DFT results

MnO [Cm], at 2 GPa
functional: BLYP
max. atomic spin moment m_s: 4.122 Bohr magnetons
measured: MnO (phase not stated) at ambient pressure: ordered moment = 4.58 μB (for Mn, type-II antiferromagnetic phase)

RhNi4 [I4/mmm], +2% biaxial strain in the (001) plane, other dimensions held
functional: rVV10
magnetic moment per atom: 0.71 μB per atom

molybdenum platinum sulfide MoPt2S6 [C2/m], on the lattice of MoPt2Se6
functional: PBEsol+DMFT
maximum long-time d-shell magnetic moment in the paramagnetic phase: 1.823 Bohr magnetons
maximum short-time (τ = 0) d-shell moment: 2.390 Bohr magnetons

scandium titanium nitride Sc2Ti3N4 [P-3m1]
functional: LDA
electronic DOS in a window of about ±0.2 eV centered on the Fermi energy: 0.468 states/eV per atom

intermetallic ZrTaNb [P3m1], -2.4% biaxial strain in the (0001) plane
functional: PBEsol
V/N: 18.5 Å^3/atom

MoS2 [P-6m2], +3% biaxial strain in the (0001) plane, other dimensions held
functional: PET-OMat-S+D3(BJ) (machine-learned potential)
E_strained − E_unstrained: 25.37 meV atom⁻¹
avg. in-plane stress (+ = tension): 7.188 GPa

CIN [R3m]
functional: DD-RSH-CAM
theoretical E_g^dir: 7.657 eV

intermetallic Np2Pt2In [P4/mbm]
functional: LDA
remark: not the ground state
formation enthalpy: -0.17 eV per atom

intermetallic MoPt12 [Im-3]
functional: revTPSS
formation enthalpy: -0.01 eV per atom

cadmium tin oxide CdSnO2 [Pmn21]
functional: r2SCAN
remark: doubtful
hole effective mass (harmonic mean over directions): 0.791 m_0

zinc copper selenide Zn3CuSe4 [P-43m]
functional: PBEsol+SOC
remark: doubtful: the average over energy may be far from the value at the Fermi level itself, and can even change the other way
electronic DOS in a window of about ±0.2 eV centered on the Fermi energy: 0.561 states/eV per atom

intermetallic ScMo2AlIn3 [Fmm2]
functional: PBEsol
electronic DOS in a window of about ±0.4 eV centered on the Fermi energy: 0.565 states/eV per atom

cubic cesium lead chloride [Pm-3m]
functional: GW (G0W0@LDA)
theoretical bandgap energy: 3.19 eV

FeTi2Si2 [P4/mbm], +1.5% biaxial strain in the (100) plane, other dimensions held
functional: r2SCAN
magnetic moment per atom: 0.38 μB per atom

ZrSeTe [I212121], +1% uniaxial strain along [010]
functional: evGW0@r²SCAN
strong optical absorption onset E_onset at 10 μm⁻¹: 2.845 eV
589 nm reflectivity: 21.55 %
refractive index n (λ = 589 nm): 2.733
589 nm extinction coefficient: 0.000
refractive index n (λ = 193 nm): 1.461
193 nm extinction coefficient: 1.516

MoSe3 [P21/c]
functional: PET-MAD-S 1.6 (machine-learned potential)
V/N: 22.6 Å^3/atom

intermetallic MnSn6 [Cmcm]
functional: LDA
magnetic moment per atom: 0.43 μB per atom

Ni4Sn3In [Cm]
functional: SevenNet-0 (machine-learned potential)
remark: without LO-TO splitting
top zone-centre optical mode: 208 cm⁻¹

intermetallic Cu3IrIn8 [Pm-3m], at 1.5 GPa
functional: PBEsol
remark: doubtful
electronic DOS in a window of about ±0.4 eV centered on the Fermi energy: 0.405 states/eV per atom

BaSrCuO2F2 [Cmcm]
functional: r2SCAN
V/N: 15.6 Å^3/atom

C8H6N2O2Te4 [P-1], at 1.5 GPa
functional: BEEF-vdW
electronic DOS in a window of about ±0.4 eV centered on the Fermi energy: 0.075 states/eV per atom

C4H8N10S8 [P-1]
functional: HSE06+D3(BJ)
B_0: 17 GPa

YCu2BiO2Se2 [Cmm2], P4mm order
functional: PBEsol
theoretical bandgap energy: 0.54 eV

intermetallic Pb7Bi2 [P-31m]
functional: MVS
theoretical bandgap energy: 0.00 eV